DFT results

[transition-state theory on optB88-vdW//r²SCAN+rVV10] a-HfO2 with a surface OH coverage of 6.7 per nm², reaction OH* + BuSH → SBu* + H2O (BuSH = butanethiol), surface cell area 1.19 nm², p = 10 Pa (remark: r2SCAN+rVV10 missed its lab check on sticking probabilities; one patch of a glass that a learned potential made): log10 of the site-normalized net reaction rate in s⁻¹ at 150 °C, with competing channels neglected = 3.3, log10 of the site-normalized net reaction rate in s⁻¹ at 250 °C, with competing channels neglected = 3.1, log10 of the site-normalized net reaction rate in s⁻¹ at 350 °C, with competing channels neglected = 2.8, log10 of the site-normalized net reaction rate in s⁻¹ at 450 °C, with competing channels neglected = 2.4